{"compound": "amorphous In2O3", "system": "In atom (bonded to 6 O; 3.90 Å from the defect) at interstitial H (charge -1; as H on metal; nearest metals In at 1.9 Å, In at 2.0 Å, In at 2.8 Å, In at 3.3 Å and In at 3.6 Å)", "method": "HSE06 on r²SCAN geometries", "remark": "such values missed their lab check, which had only other elements; a learned potential made the glass; usually not the lowest form at this charge", "¹¹⁵In C_Q [MHz]": -200}